{"compound": "bixbyite In2O3", "space_group": "Ia-3", "system": "Mo on In's site next to Si on In's site, charge +2, spin 1, on the In site with 6 O at a mean 2.19 Å and the In site with 6 O at a mean 2.19 Å, about C1 symmetry, nucleus: Mo with 6 O at 1.92 to 2.27 Å, part of the defect and with the most spin", "method": "PBEsol on HSE06 geometries", "remark": "transition-metal guests' couplings missed their lab check; the orbital term is left out, and may be large", "isotropic ⁹⁵Mo hyperfine coupling a [MHz]": 34.5, "molybdenum-95 axial hyperfine coupling b (A∥ = a + 2b) [MHz]": -8.15}
{"compound": "wurtzite GaN", "system": "Mo interstitial defect, charge +2, spin 1, about Cs symmetry, nucleus: Mo with 6 N at 2.08 to 2.43 Å and 5 Ga at 2.31 to 2.69 Å, part of the defect and with the most spin", "method": "hybrid DFT (HSE06)", "remark": "transition-metal guests' couplings missed their lab check; the orbital term is left out, and may be large", "isotropic ⁹⁵Mo hyperfine coupling a [MHz]": 77.6, "molybdenum-95 axial hyperfine coupling b (A∥ = a + 2b) [MHz]": -11.3}
{"compound": "monoclinic ZrO2", "space_group": "P21/c, #14", "system": "Mo substitutional on Zr, charge +1, spin 1/2, about C1 symmetry, nucleus: Mo with 7 O at 1.88 to 2.31 Å, part of the defect and with the most spin", "method": "hybrid DFT (HSE06)", "remark": "transition-metal guests' couplings missed their lab check; the orbital term is left out, and may be large", "isotropic ⁹⁵Mo hyperfine coupling a [MHz]": 85.7, "molybdenum-95 axial hyperfine coupling b (A∥ = a + 2b) [MHz]": -35.1}